| crystal | case | method | remark | result |
|---|---|---|---|---|
| hexagonal wurtzite AlN(0001) slab between the C-terminated (111) surfaces of two TiC electrodes shorted together | 8-cation-layer monodomain film, abrupt interfaces, NaCl-type TiC strained to match | TASK on r²SCAN+rVV10 geometries | the same calculation in HSE06 missed its lab check | n-type SBH (polarization away from the interface) 2.01 eV; electron Schottky barrier height with polarization pointing toward the interface 5.05 eV; hole barrier Φh at the interface with negative bound polarization charge 4.06 eV; Φp (P pointing toward the interface) 1.02 eV |
| a shorted capacitor of polar (Pca21) Hf0.5Zr0.5O2 (111) between V(111) electrodes | 6 cation planes thick, ordered alloy, bcc V strained to fit the film, abrupt single-domain model, polarization counted from cubic fluorite | PBEsol on r²SCAN+rVV10 geometries | the same calculation in HSE06 missed its lab check; an electrode reconstructed | n-type SBH (polarization away from the interface) 0.81 eV; electron Schottky barrier height with polarization pointing toward the interface 0.98 eV; hole barrier Φh at the interface with negative bound polarization charge 3.20 eV; Φp (P pointing toward the interface) 3.03 eV |
| wurtzite Al₀.₆₇Sc₀.₃₃N(0001) film sandwiched between two Pt(111) electrodes under short-circuit boundary conditions | 8 cation planes thick, ordered alloy with zigzag chains of the rarer cation, fcc Pt strained to fit the film, abrupt single-domain model, with 1/3 N added for each outermost cation at its top interface, polarized toward the top interface | PBEsol on r²SCAN+rVV10 geometries | the same calculation in HSE06 missed its lab check | n-type SBH (polarization away from the interface) 1.50 eV; electron Schottky barrier height with polarization pointing toward the interface 1.85 eV; hole barrier Φh at the interface with negative bound polarization charge 1.32 eV; Φp (P pointing toward the interface) 0.97 eV |
| MoN/o-HfO₂/MoN stack in short circuit ((001)-oriented Pca2_1 film, Mo-terminated (0001) electrodes) | tFE = 8 cation layers, MoN (NiAs type) strained to the FE, abrupt interfaces, single domain, P referenced to Fm-3m fluorite | TASK on r²SCAN+rVV10 geometries | the same calculation in HSE06 missed its lab check; the electrode is strained by up to 5.7% | n-type SBH (polarization away from the interface) 2.18 eV; electron Schottky barrier height with polarization pointing toward the interface 2.66 eV; hole barrier Φh at the interface with negative bound polarization charge 3.69 eV; Φp (P pointing toward the interface) 3.20 eV |
| Hf₀.₅Zr₀.₅O₂ (tetragonal, P42/nmc, (100) orientation) between the Ti-terminated (111) faces of two TiN electrodes shorted together | 8 cation planes thick, ordered alloy, clamped to the polar phase's lattice, pseudocubic indices, fourfold axis in the plane along the polar phase's long axis, rock-salt TiN strained to fit the film, abrupt single-domain model | LDA on r²SCAN+rVV10 geometries | the same calculation in HSE06 missed its lab check | n-type Schottky barrier height ΦBn (mean of the two interfaces) 0.44 eV; hole barrier height averaged over both interfaces 3.77 eV |
| shorted capacitor of wurtzite Al0.67Sc0.33N (0001) on Pt(111) and under Al(111) | 8 cation planes thick, ordered alloy with zigzag chains of the rarer cation, fcc Pt and fcc Al strained to fit the film, abrupt single-domain model, polarized away from the top interface | LDA on r²SCAN+rVV10 geometries | the same calculation in HSE06 missed its lab check; an electrode reconstructed | n-type SBH (polarization away from the interface) 0.79 eV; electron Schottky barrier height with polarization pointing toward the interface 1.88 eV; hole barrier Φh at the interface with negative bound polarization charge 2.14 eV; Φp (P pointing toward the interface) 1.05 eV |
| ZrO₂(001) thin-film capacitor (monoclinic P21/c phase, Mo(110) electrodes, short-circuited) | 8 cation planes thick, clamped to the polar phase's lattice, twofold axis a along the polar phase's long axis, bcc Mo strained to fit the film, abrupt single-domain model | PBEsol on r²SCAN+rVV10 geometries | the same calculation in HSE06 missed its lab check | n-type Schottky barrier height ΦBn (mean of the two interfaces) 0.72 eV; hole barrier height averaged over both interfaces 2.91 eV |
| ferroelectric t-PbTiO₃(001) (P4mm) between (001)-oriented platinum plates with no voltage across them | 16 cation planes thick, ending in TiO2 below and PbO above, fcc Pt strained to fit the film, abrupt single-domain model, polarized toward the top interface | PBEsol with a finer k-mesh on r²SCAN+rVV10 geometries | the same calculation in HSE06 missed its lab check | n-type SBH (polarization away from the interface) 0.80 eV; electron Schottky barrier height with polarization pointing toward the interface 0.74 eV; hole barrier Φh at the interface with negative bound polarization charge 0.90 eV; Φp (P pointing toward the interface) 0.96 eV |